First-principles data

Q: What does SevenNet-l3i5 (machine-learned potential) give for a monoclinic CoPS(001) slab in P2₁/c (t_film = 13.3 Å)?
A: The E_surf is 0.73 J/m².